Computed values

Formula  Symmetry  Case  Functional  Surface energy [J/m2]
orthorhombic WSi₂C₃(010)  Imm2  19.1 Å thick film  DFT-PBEsol  1.46
orthorhombic GdAlO₃(100)  -  5.3 Å thick film  DFT-PBEsol  1.46
trigonal MgCd₂Se₃(101̄0)  P3̄m1  10.3 Å thick film  PET-OMAD-S (machine-learned potential)  0.71
FeSi2  Fm-3m  (110) surface, 7.6 Å film  DFT (LDA)  1.96
monoclinic Cs₂PbSn₂Te₄(010)  C2/m  4.4 Å thick film  DFT (r2SCAN)  0.22
B2 ScZn(110)  Pm3̄m  7.0 Å thick film  DFT (r2SCAN)  1.45
CsNaZnS2  C2/c  (001) surface, 8.2 Å film  hybrid DFT (HSE06)  0.31
Nb₂SC MAX phase(112̄0)  P6₃/mmc  8.2 Å thick film  DFT-PBEsol  2.21